DFT results

According to HSE06 on r2SCAN+rVV10 geometries, a free-standing (011) film of 8 cation layers cut from polar orthorhombic (Pca21) HfO2 (polar axis c, with 2 × (OH⁻ added on the positive face and H⁺ added on the negative face) per 37 Å² cell) (remark: not checked against measurements; it may have no barrier to the lower form; sensitive to the arrangement of H; only metastable; the k-mesh can miss a band edge) has an electron affinity (EA) based on the bulk conduction band edge, on the face with positive polarisation charge of 0.62 eV and an electron affinity from the bulk CBM at the negative polar surface of -0.13 eV.
At the r2SCAN level, an O atom (bonded to 1 Ga and 3 Zn; 3.41 Å from the defect) at interstitial H (charge -1; as a hydroxyl; nearest metals Zn at 2.3 Å, Ga at 2.4 Å, Zn at 2.6 Å, Ga at 2.7 Å and Zn at 2.7 Å) in InGaZnO4 (amorphous) (remark: such values missed their lab check; a learned potential made the glass; the structure isn't a minimum in HSE06; it may ionize in a larger cell; metals trap two of the electrons, and in HSE06 such forms are almost never as stable as charge +1; includes a lasting rearrangement of the glass) shows a ¹⁷O quadrupolar coupling constant C_Q of 2.87 MHz and a quadrupole asymmetry parameter η of 0.27.
According to LDA, Mn_Al substitution at the (101)[010] STGB in θ-CuAl2 (with 4.34 solute atoms per square nanometre) (remark: a lower structure of the clean boundary exists) has a moment on the Mn solute atom of 3.31 μB.
According to r2SCAN, a Zn atom (bonded to 4 O; 3.94 Å from the defect) at interstitial H (charge +1; as a hydroxyl; nearest metals Ga at 2.4 Å, In at 2.6 Å, In at 2.6 Å, Zn at 2.7 Å and Zn at 2.9 Å) in amorphous In-Ga-Zn-O (In:Ga:Zn = 1:3:6) (remark: not checked against measurements; a learned potential made the glass; without the cell's charged background, about 0.2 eV higher per unit of positive charge; with the core hole its sign may differ) has a Zn 1s binding energy shift without final-state effects, relative to the Zn average in the defect-free film of -0.60 eV and a Zn 1s binding energy shift in the initial-state approximation, relative to the same atom without the defect of 0.13 eV.
At the optB86b-vdW on r2SCAN geometries level, tantalum hopping between interstitial positions in CoSi2 (Fm-3m) (remark: not checked against measurements) shows a 3D migration barrier of 2.86 eV and an E_sol of Ta at the highest saddle point (μ_Ta = E_bulk) of 3.22 eV.
At the HSE06 level, interstitial N inside the layer in free-standing monolayer ZrNCl (β) (remark: a further charge may be stable) shows a q_max (stable charge states) of 1 e and a most negative thermodynamically stable charge of -1 e.
According to scalar-relativistic ωB97M-V, a free pair of neutral ruthenium and osmium atoms (lowest-energy electronic solution found, head-on encounter, energy as E_CM) (remark: not checked against measurements; lacks spin-orbit coupling, which matters here) has a minimum internuclear distance at a collision energy of 1 eV of 1.717 angstrom, a minimum internuclear distance at a collision energy of 3 eV of 1.660 angstrom, a minimum internuclear distance at a collision energy of 10 eV of 1.541 angstrom, a minimum internuclear distance at a collision energy of 30 eV of 1.378 angstrom and a minimum internuclear distance at a collision energy of 100 eV of 1.163 angstrom.
At the r2SCAN level, an O atom (bonded to 3 In and 1 Ga; 3.20 Å from the defect) at interstitial H (charge -1; as a hydroxyl; nearest metals In at 2.7 Å, In at 2.7 Å, Ga at 2.9 Å, In at 3.0 Å and In at 3.0 Å) in amorphous In-Ga mixed oxide with a molar In-to-Ga ratio of 1:1 (remark: not checked against measurements; a learned potential made the glass; metals trap two of the electrons, and in HSE06 such forms are almost never as stable as charge +1; without the cell's charged background, about 0.2 eV higher per unit of positive charge; with the core hole its sign may differ) shows an O 1s binding energy shift without final-state effects, relative to the O average in the defect-free film of -0.42 eV and an O 1s binding energy shift in the initial-state approximation, relative to the same atom without the defect of -0.53 eV.
At the HSE06 level, Gd,Ga-codoped polar orthorhombic (Pca2_1) Hf0.5Zr0.5O2 with Gd on 6.25% and Ga on 6.25% of the cation sites and compensating vacancies on 3.12% of the O sites (σ = 0, single SQS configuration, Hf14Zr14Gd2Ga2O62) shows an average low-frequency dielectric constant at constant strain of 24.6, a static k value along the long a-axis at fixed strain of 19.8, a clamped static relative permittivity along b of 24.7 and an ε_cc(0) at fixed strain, c being the polar axis of 29.4.
At the r2SCAN level, 1/2[1-11](110) slip in WSi2 (I4/mmm) (2.29 Å between the planes across the cut, both in-plane directions shortened by 2%) (remark: not checked against measurements) shows an unstable stacking fault energy γ_usf with in-plane relaxation also allowed of 2329 mJ/m² and a normalized displacement at the GSFE curve maximum, with sideways relaxation also allowed of 0.28.
According to RPBE//r2SCAN+rVV10, the reaction phenol → OPh* + H* (by O-H scission) on bare Cu(111) surface (0.88 nm² periodic slab model) (remark: r2SCAN+rVV10 missed its lab check on barriers) has an activation energy E_a referenced to the adsorbed state of 1.27 eV and a transition-state energy relative to the separated reactants of 1.92 eV.
At the PBEsol level, polar orthorhombic (Pca21) Hf0.5Zr0.5O2 with In on 18.8% of the cation sites and compensating vacancies on 4.69% of the O sites (σ = 0, single SQS configuration, Hf13Zr13In6O61) (remark: not checked against measurements; the polar phase is strongly distorted; a more distorted form of the stress-free polar phase is lower) shows an a lattice parameter of 5.204 angstrom, a b-axis length of 5.080 angstrom and a unit-cell edge c of 5.090 angstrom.
At the r2SCAN with semicore states level, an O atom (bonded to 1 In and 3 Zn at 1.89 to 2.48 Å) in amorphous In-Ga-Zn-O (In:Ga:Zn = 1:1:4) (defect-free, melt-quenched sample 4) (remark: such values missed their lab check; a learned potential made the glass) shows a ¹⁷O quadrupolar coupling constant C_Q of 3.77 MHz.
At the r2SCAN level, an O vacancy near the interface of amorphous Al2O3 on amorphous InGaZnO4 (1.5 Å into the amorphous InGaZnO4 from interface 1, at a site bonded to 1 Ga + 2 In, Fermi level at the VBM of amorphous InGaZnO4, against O2 molecules) (remark: one site in one model; a nearby site is lower; a lower state of another sort isn't counted; a lower structure may be missing; not checked against measurements) shows a defect formation energy in charge state +2 of 0.16 eV.
According to HSE06 on r2SCAN+rVV10 geometries, (Zn, Ti)-codoped w-GaN with Zn on 4.17% and Ti on 4.17% of cation sites (σ = 0, single SQS configuration, Ga44Zn2Ti2N48) (remark: this method missed its lab check) has a theoretical E_gap (counting any defect levels) of 3.22 eV.
At the r2SCAN+rVV10 level, P42/nmc-phase ZrO2 whose cation sites are 6.25% Fe and whose O sites are 1.56% vacant, the vacancies compensating the dopant (σ = 0, single SQS configuration, Zr30Fe2O63) (remark: the cell is held, and may deform if free) shows an effective phonon frequency of the polar modes of 205 cm-1.